DFT results

Crystal & Case & Method & Remark & Result \\
\hline
In-Ga-Zn oxide (amorphous, 1:1:2 metal atomic ratio) & In atom (bonded to 6 O at 2.11 to 2.32 Å), pristine, quenched model 7 & HSE06 on r2SCAN geometries & such values missed their lab check, which had only other elements; a learned potential made the glass & ¹¹⁵In nuclear quadrupole coupling constant (C_Q) 208 MHz \\
bare C54-TiSi2(001) & Ti atom (in C9H24N3Ti; bonded to 3 N, and to 2 Si and Ti of the surface) of reacted Ti(NEtMe)4 (split into C9H24N3Ti (on Si and Ti) and C3H8N (on Ti)), coverage 0.64 per nm² & r2SCAN ΔSCF on r2SCAN+rVV10 geometries & not checked against measurements; the thin slab distorts; the surface is metastable, as it has a lower form; other products may be lower; less sure for a transition metal in a compound & core-level Ti 2p3/2 binding-energy shift (relative to Ti bonded to 4 N in gaseous Ti(NEtMe)4, after adding the adsorbate-free surface's work function) -1.95 eV; initial-state part of the Ti 2p3/2 shift (relative to Ti bonded to 4 N in gaseous Ti(NEtMe)4, after adding the adsorbate-free surface's work function) 0.83 eV; final-state (screening) part of the Ti 2p3/2 shift (relative to Ti bonded to 4 N in gaseous Ti(NEtMe)4, after adding the adsorbate-free surface's work function) -2.78 eV \\
vapor-phase ligand metathesis of RhH$_2$F$_4$ with AlH$_3$ giving RhH$_3$F$_3$ and AlH$_2$F & - & ωB97X-D3(BJ) & - & reacting Al-H bond distance in reactant 2 1.59 Å; MBO(Al–H) for the reacting bond in the second reactant 0.95; q(Al) (Hirshfeld, second reactant) 0.49 e \\
Ru(0001), with a quarter layer of O in hcp hollows (2×2) & band of the C-C stretch of CH bonded to two C and two Ru (mixed with the bend of CH bonded to two C and two Ru; C-C stretch of CH bonded to two C and Ru; one mode per cell) at the reacting site after the step RuCp2 → C10H9Ru* + H* (RuCp2 dissociates at a C-H bond of a ring), simulation cell of 1.0 nm² & rev-vdW-DF2 & not checked against measurements; the product may have lower forms & infrared intensity per cell for polarization perpendicular to the surface 1.9 km/mol \\